{"compound": "F6 Mg1 V1", "space_group": "R-3", "system": "Cl_F, 1/24 substitution", "method": "SOGGA", "degree of spin polarisation around EF [%]": 99.06, "total spin magnetic moment of the cell [μB]": 4, "maximum site-projected spin moment [μB]": 0.975}
{"compound": "BaRuO3", "space_group": "P63mc", "system": "Fe substituting for Ru, 25% Fe", "method": "DFT-PBEsol", "degree of spin polarisation around EF [%]": -3.27, "total spin magnetic moment of the cell [μB]": 1.139, "maximum site-projected spin moment [μB]": 1.305}
{"compound": "Heusler TiCo2Al", "space_group": "Fm-3m", "system": "Cu_Co, 1/16 substitution", "method": "DFT-r2SCAN", "remark": "doubtful: the average over energy may be far from the value at the Fermi level itself, and can even change the other way", "degree of spin polarisation around EF [%]": 69.43}
{"compound": "Fe3PtNi2", "space_group": "P4/mmm", "system": "(110) surface, 5.5 Å film", "method": "HSEsol", "remark": "doubtful", "degree of spin polarisation around EF [%]": -47.88}
{"compound": "Ga2 Tb1(11-20)", "space_group": "P6/mmm", "system": "4.2 Å slab", "method": "DFT-PBEsol", "degree of spin polarisation around EF [%]": -75.54, "maximum site-projected spin moment [μB]": 5.847}
{"compound": "Ni1 Pt1 Rh2", "space_group": "P4/mmm", "method": "DFT-PBEsol", "remark": "doubtful: the average over energy may be far from the value at the Fermi level itself, and can even change the other way", "degree of spin polarisation around EF [%]": -18.38}
{"compound": "Al1 Co2 Ta1", "space_group": "Fm-3m", "method": "rMS-RPBEl", "remark": "doubtful", "degree of spin polarisation around EF [%]": 97.95}
{"compound": "Co1 Fe1 Ga1(100)", "space_group": "I4mm", "system": "5.7 Å slab", "method": "DFT-PBEsol", "remark": "doubtful", "degree of spin polarisation around EF [%]": -49.58}
{"compound": "Al3 Co4 Ta1", "space_group": "I4/mmm", "system": "Zn_Al (site 2 of 2), 1/12 substitution", "method": "r2SCAN+rVV10", "remark": "doubtful", "degree of spin polarisation around EF [%]": 32.06, "total spin magnetic moment of the cell [μB]": 9.152}
{"compound": "Co4Ni3", "space_group": "P63/m", "system": "(0001) surface, 9.9 Å film", "method": "HSEsol", "remark": "doubtful", "degree of spin polarisation around EF [%]": 14.36}
{"compound": "MnCu2Al Heusler alloy", "space_group": "Fm-3m", "system": "(110) surface, 8.3 Å film", "method": "DFT-PBEsol", "remark": "doubtful", "degree of spin polarisation around EF [%]": -19.59}
{"compound": "Co1 Ni1 Pd1 Pt1(100)", "space_group": "I-4m2", "system": "5.6 Å slab", "method": "DFT-HSE06", "remark": "doubtful", "degree of spin polarisation around EF [%]": -30.39}